Simulation summary

crystal & space group & functional & remark & mixing energy relative to K$_3$ScF$_6$ and K$_3$ScH$_6$ in the C2/m structure [meV/atom] \\
\hline
triclinic K$_3$ScH$_5$F & No. 1 & r2SCAN+rVV10 & doubtful: the cell and its end members may not have kept one structure & -2.517 \\
monoclinic K$_3$ScH$_2$F$_4$ & No. 12 & r2SCAN meta-GGA & doubtful: the cell and its end members may not have kept one structure & -5.133 \\
triclinic K$_3$ScH$_4$F$_2$ & No. 2 & r2SCAN+rVV10 & doubtful: the cell and its end members may not have kept one structure & -0.995 \\